Simulation summary

According to PBEsol, Reuss's bound at 300 K, Bi2Ba4O in I4mm has a PBEsol-calculated K_Reuss at 300 K of 30.6 GPa. At the PBEsol, Reuss's bound at 300 K level, Be3Ni2Nb in P6/mmm shows a PBEsol-calculated K_Reuss at 300 K of 182.2 GPa. According to PBEsol, Reuss's bound at 300 K, RuCaGe in P4/nmm has a PBEsol-calculated K_Reuss at 300 K of 62 GPa. According to PBEsol, Reuss's bound at 300 K, CuBS2 in I-42d has a PBEsol-calculated K_Reuss at 300 K of 123.1 GPa. According to PBEsol, Reuss's bound at 300 K, CsPbBr2Cl in Pnma has a PBEsol-calculated K_Reuss at 300 K of 19 GPa. According to PBEsol, Reuss's bound at 300 K, PbPaSb in P4/nmm has a PBEsol-calculated K_Reuss at 300 K of 80 GPa. According to PBEsol, Reuss's bound at 300 K, Mo2VC2 in Cmc2_1 has a PBEsol-calculated K_Reuss at 300 K of 281.6 GPa. At the PBEsol, Reuss's bound at 300 K level, ZrNa2Ge2O7 in P-1 shows a PBEsol-calculated K_Reuss at 300 K of 69 GPa.